Simulation summary

crystal & system & theory & remark & result \\
\hline
PtSSe-on-SnS$_2$ heterobilayer at a fractional upper-layer shift of 7/12 of the long unit-cell diagonal from the AbC CbA registry, PtSSe ordered Se-Pt-S bottom to top & commensurate cell strained to a common lattice, A/B/C lettering from the lowest plane up, upper case for anions, AbC AcB at a shift of 1/3 & r2SCAN+rVV10 & not checked against measurements & energy relative to AbC AcB stacking 17.84 meV per unit cell; interlayer spacing between the facing atomic planes 3.213 Å; electrostatic potential step (vacuum above minus below) -828.6 mV \\
an antiparallel bilayer of MgBr2 on HfSe2 in AbC BaC stacking & sites lettered from the bottom, anions in capitals, strained to a common lattice & rev-vdW-DF2 & not checked against measurements; sensitive to the choice of valence shells & energy relative to AbC AcB stacking 8.04 meV per unit cell; interlayer spacing between the facing atomic planes 3.249 Å \\
SnSSe (Se/Sn/S, bottom to top) atop monolayer SnS$_2$, AbC BaC stacking & registry given bottom first, anions in caps, strained to a shared lattice constant a & r2SCAN+rVV10 & not checked against measurements & energy relative to AbC AcB stacking 0.69 meV per unit cell; interlayer spacing between the facing atomic planes 3.136 Å; electrostatic potential step (vacuum above minus below) -258.7 mV; interlayer shear mode of rigid layers 17.2 cm-1; interlayer breathing mode of rigid layers 30.5 cm-1; electron transfer from the lower layer to the upper -1.63 ×10¹² cm⁻² \\
antiparallel bilayer of CdI2-type ZnCl2 on PtS2 with its upper layer shifted 5/12 of the cell's long diagonal from AbC CbA stacking & commensurate cell strained to a common lattice, A/B/C lettering from the lowest plane up, upper case for anions, AbC AcB at a shift of 1/3 & r2SCAN+rVV10 & not checked against measurements & energy relative to AbC AcB stacking 7.12 meV per unit cell; interlayer spacing between the facing atomic planes 3.163 Å; electrostatic potential step (vacuum above minus below) 158.2 mV \\
antiparallel bilayer of CdI2-type CaBr2 midway between AbC AcB and AbC BaC stacking & stacking listed bottom to top, anions in uppercase & r2SCAN+rVV10 & not checked against measurements & energy relative to AbC AcB stacking 15.03 meV per unit cell; interlayer spacing between the facing atomic planes 3.306 Å \\
a bilayer of PtSSe (Se-Pt-S from the bottom) on ZrS2 midway between AbC AcB and AbC BaC stacking & sites lettered from the bottom, anions in capitals, strained to a common lattice & HSE06-D3(BJ) on r2SCAN+rVV10 geometries & not checked against measurements; sensitive to the layer spacing, which this method didn't relax & energy relative to AbC AcB stacking 32.47 meV per unit cell \\
ZrSSe over HfSe$_2$ (Se, Zr and S planes from the bottom up) at the AbC AcB/AbC BaC midpoint stacking & registry given bottom first, anions in caps, strained to a shared lattice constant a & LDA & not checked against measurements; rough, as the gap is nearly or fully closed & energy relative to AbC AcB stacking 13.03 meV per unit cell; interlayer spacing between the facing atomic planes 3.040 Å; electrostatic potential step (vacuum above minus below) 19.9 mV \\
an antiparallel bilayer of CdI2-type ZnBr2 on HfSe2 in AbC BaC stacking & sites lettered from the bottom, anions in capitals, strained to a common lattice & optB86b-vdW & not checked against measurements; sensitive to the choice of valence shells & energy relative to AbC AcB stacking 9.08 meV per unit cell; interlayer spacing between the facing atomic planes 3.228 Å \\